Calculated properties

compound & system & method & remark & quadrupole coupling C_Q of ¹⁷O [MHz] \\
\hline
low-density amorphous InGaZnO4 (5.24 g/cm³) & O atom (bonded to 1 In, 1 Ga and 2 Zn; 3.29 Å from the defect) at an O vacancy (charge 0; the missing O was bonded to 1 Ga and 2 Zn; nearest metals Ga at 1.4 Å, Zn at 1.6 Å, Zn at 2.4 Å, Zn at 3.2 Å and In at 3.5 Å) & LAK on r2SCAN geometries & such values missed their lab check; a learned potential made the glass & 1.51 \\